* (100) CsVO5Se surface [#4], top layer Cs, then O, O, a half layer of O, V and Se, from the bulk band edges: HSE06 conduction band minimum below the vacuum level 3.05 eV